Computed values

Formula & Symmetry & Case & Theory & Surface energy γ [J/m2] \\
\hline
As2HfMn4 (001) & P42/mnm, tetragonal & 9.4 Å film & MACE-MPA-0 (machine-learned potential) & 1.5 \\
MgSnZr2 (100) & I4/mmm, tetragonal & 8.6 Å film & PBEsol & 1.4 \\